{"formula": "initially bare amorphous Al2O3, after adsorbing 2.7 HCl per nm²", "case": "1.11 nm² cell", "xc": "r2SCAN+rVV10", "remark": "a rebuilt layer, which a real surface needn't reach; from a provisional projection; one patch of a glass that a learned potential made", "mean Cl-Al ICOHP (added Cl bonded to 1 Al) [eV]": -7.15, "mean Cl-Al bond order ICOBI (added Cl bonded to 1 Al)": 0.83}
{"formula": "clean Al(111) surface after uptake of 3.6 Cl atoms/nm²", "case": "0.83 nm² surface cell", "xc": "r2SCAN+rVV10", "remark": "a rebuilt layer, which a real surface needn't reach; from a provisional projection", "mean Cl-Al ICOHP (added Cl bonded to 2 Al) [eV]": -3.98, "mean Cl-Al bond order ICOBI (added Cl bonded to 2 Al)": 0.49}